We ran r²SCAN on the Al<sub>Pb</sub> defect in PbCdSe<sub>2</sub> in P6<sub>3</sub>mc (1-in-8 replacement) and found that its lattice constant a is 4.236 Å, its lattice constant c is 15.74 Å, its mean distance from the doped site to its 3 nearest neighbours is 2.420 Å and its change in volume per atom is -0.158 %.
When SrAuAs in P-6m2 is calculated with r²SCAN, the lattice constant a is 4.481 Å, the lattice constant c is 12.85 Å, the density is 8.013 g/cm³, the mean distance to the nearest neighbour is 2.837 Å and the shortest distance between two atoms is 2.587 Å.
When HgMg<sub>2</sub>S<sub>2</sub>Se in P3m1 is calculated with GGA-PBEsol, the lattice constant a is 4.119 Å, the lattice constant c is 10.05 Å, the density is 4.413 g/cm³, the mean distance to the nearest neighbour is 2.496 Å and the mean distance from S to its 4 nearest neighbours is 2.482 Å.
When ordered Hf<sub>0.5</sub>Ti<sub>2.5</sub>N<sub>2</sub>O<sub>3</sub> in Cm is calculated with HSE, the lattice constant a is 9.912 Å, the lattice constant b is 3.854 Å and the lattice constant c is 9.858 Å.
When the Pb<sub>V</sub> defect in VPd<sub>3</sub> in Pm-3m (1-in-8 replacement) is calculated with GGA-PBEsol (remark: not the ground state), the lattice constant a is 3.863 Å, the mean distance from the doped site to its 12 nearest neighbours is 2.820 Å and the change in volume per atom is 2.034 %.
When the S<sub>Te</sub> defect in ordered ScTe<sub>0.5</sub>Se<sub>0.5</sub> in R3m (1-in-7 replacement) is calculated with r²SCAN, the lattice constant a is 3.876 Å, the lattice constant c is 20.51 Å, the mean distance from the doped site to its 6 nearest neighbours is 2.793 Å and the change in volume per atom is -1.950 %.
We ran r²SCAN on the Cl<sub>Br</sub> defect (next to 3 Mn) in a sheet of PbMn<sub>2</sub>Br<sub>6</sub> (1-in-18 replacement) and found that its lattice constant a is 3.992 Å, its lattice constant b is 21.36 Å, its height between the outermost atoms is 3.325 Å, its mean distance from the doped site to its 3 nearest neighbours is 2.571 Å and its change in area per atom is -0.555 %.
When TiTaV<sub>2</sub>O<sub>6</sub> in R3 is calculated with r²SCAN, the lattice constant a is 5.130 Å and the lattice constant c is 14.23 Å.
We ran GGA-PBEsol on the Mn<sub>Co</sub> defect (next to 5 Co and 8 Fe) in Fe<sub>6</sub>Co<sub>4</sub>PdNi in P4mm (doped with 12.5% manganese) and found that its lattice constant a is 2.746 Å, its lattice constant c is 18.08 Å, its mean distance from the doped site to its 13 nearest neighbours is 2.551 Å and its change in volume per atom is -0.040 %.
We ran r²SCAN on La substituting for Zr in Rb2Ag2ZrS2Se2 in C2 (1 in 4) and found that its lattice constant a is 6.217 Å, its lattice constant b is 13.79 Å, its lattice constant c is 6.221 Å, its mean distance from the doped site to its 4 nearest neighbours is 2.767 Å and its change in volume per atom is 1.750 %.
We ran r²SCAN on the Ge<sub>Si</sub> defect (next to 3 Hf and 6 Pt) in ScHfPt<sub>4</sub>Si<sub>2</sub> in Amm2 (doped with 25% germanium) and found that its lattice constant a is 6.939 Å, its lattice constant b is 3.794 Å, its lattice constant c is 9.762 Å, its mean distance from the doped site to its 9 nearest neighbours is 2.633 Å and its change in volume per atom is 1.157 %.
We ran r²SCAN on the Ni<sub>Ir</sub> defect in Sr<sub>2</sub>IrGe in R3m (doped with 25% nickel) and found that its lattice constant a is 4.263 Å, its mean distance from the doped site to its 3 nearest neighbours is 2.404 Å and its change in volume per atom is -1.542 %.
When Cu<sub>3</sub>GaAl<sub>2</sub>Se<sub>6</sub> in C2 is calculated with r²SCAN, the lattice constant a is 7.922 Å, the lattice constant b is 11.06 Å and the lattice constant c is 12.52 Å.
When the Te<sub>Sb</sub> defect (next to 2 Ga and 2 In) in ordered In<sub>0.5</sub>Ga<sub>0.5</sub>As<sub>0.5</sub>Sb<sub>0.5</sub> in Cm (doped with 11.1% tellurium) is calculated with r²SCAN, the lattice constant a is 16.05 Å, the lattice constant b is 4.339 Å, the lattice constant c is 10.34 Å, the mean distance from the doped site to its 4 nearest neighbours is 2.816 Å and the change in volume per atom is 0.851 %.
When the Mn<sub>Ti</sub> defect in n = 2 Ruddlesden–Popper Sr<sub>3</sub>Ti<sub>2</sub>O<sub>7</sub> (1-in-8 replacement) is calculated with r²SCAN, the lattice constant a is 3.888 Å, the lattice constant c is 20.31 Å, the mean distance from the doped site to its 6 nearest neighbours is 1.914 Å and the change in volume per atom is -0.890 %.
When a substitutional vanadium dopant in fcc palladium (1-in-27 replacement) is calculated with r²SCAN, the lattice constant a is 3.898 Å, the mean distance from the doped site to its 12 nearest neighbours is 2.707 Å and the change in volume per atom is -0.610 %.
We ran HSE on the S<sub>O</sub> defect (next to 3 Cd and 1 Zn) in Cd<sub>2</sub>ZnO<sub>3</sub> in Imm2 (doped with 16.7% sulfur) and found that its lattice constant a is 3.520 Å, its lattice constant b is 10.84 Å, its lattice constant c is 4.983 Å, its mean distance from the doped site to its 4 nearest neighbours is 2.437 Å and its change in volume per atom is 7.742 %.
We ran r²SCAN on IrRhNiAl<sub>3</sub> in P3m1 and found that its lattice constant a is 4.179 Å and its lattice constant c is 5.129 Å.
When ordered Hf<sub>0.25</sub>Zr<sub>0.5</sub>Ti<sub>0.25</sub>Te<sub>2</sub> in P2/m is calculated with r2SCAN+D3(BJ), the lattice constant a is 6.709 Å, the lattice constant b is 7.854 Å, the lattice constant c is 6.789 Å, the density is 6.636 g/cm³, the mean distance to the nearest neighbour is 2.833 Å and the β of the conventional cell is 90.00 °.
We ran r²SCAN on the Na<sub>Ca</sub> defect in CaPdO<sub>3</sub> in P6<sub>3</sub>22 (1-in-6 replacement) and found that its lattice constant a is 5.440 Å, its lattice constant c is 5.315 Å, its mean distance from the doped site to its 6 nearest neighbours is 2.415 Å and its change in volume per atom is 0.016 %.
When a B-for-Cu substitution in roquesite (copper indium sulfide) (1 in 8) is calculated with r²SCAN, the lattice constant a is 5.588 Å, the lattice constant c is 10.76 Å, the mean distance from the doped site to its 4 nearest neighbours is 1.946 Å and the change in volume per atom is -1.038 %.
We ran r²SCAN on the In<sub>Mg</sub> defect (site 2 of 2) in SrMg<sub>2</sub>Pt in R3m (doped with 25% indium) and found that its lattice constant a is 4.674 Å, its lattice constant c is 16.83 Å, its mean distance from the doped site to its 6 nearest neighbours is 2.820 Å and its change in volume per atom is 0.759 %.
We ran r²SCAN on Au2Ag in I41/amd and found that its lattice constant a is 4.148 Å and its lattice constant c is 24.30 Å.
When beta-NiB<sub>4</sub>O<sub>7</sub> is calculated with GGA-PBEsol, the lattice constant a is 10.85 Å, the lattice constant b is 6.313 Å and the lattice constant c is 5.176 Å.